Calculated properties

| formula | symmetry | functional | Fermi-level density of states [per eV per atom] |
|---|---|---|---|
| thallium iron hafnium oxide Tl2FeHfO6 | R3, No. 146 | r2SCAN+U | 0.12 |